DFT results

compound, case, method, remark, In 3d binding energy relative to the average for indium in the defect-free film [eV]
"a-InGaZnO4 (low density, 5.24 g/cc)", "In atom (with a share of the trapped electrons; neighbours O at 2.11, 2.20 and 2.37 Å; nearest metal Zn at 2.81 Å; 2.67 Å from the defect) at an O vacancy holding one H (charge -1; as H on metal; the missing O was bonded to 1 In, 1 Ga and 1 Zn; nearest metals Zn at 1.6 Å, Ga at 2.1 Å, In at 2.7 Å, In at 3.6 Å and In at 3.7 Å)", HSE06 ΔSCF on r²SCAN geometries, "not checked against measurements; a learned potential made the glass; metals trap two of the electrons, and in HSE06 such forms are almost never as stable as charge +1; includes a lasting rearrangement of the glass; without the cell's charged background, about 0.2 eV higher per unit of positive charge", -0.18